Simulation summary

| Crystal | Case | Functional | Remark | Result |
|---|---|---|---|---|
| amorphous GeO2 | Hf on Ge's site, mean over sites | r2SCAN meta-GGA | the same calculation in HSE06 failed its lab check; a learned potential made the glass; only 2 of 6 sites gave a value | E(0/−) - E_VBM 4.24 eV |
| amorphous In87Hf13 oxide | - | r2SCAN meta-GGA | a learned potential made the glass | static relative permittivity ε_r 16.955 |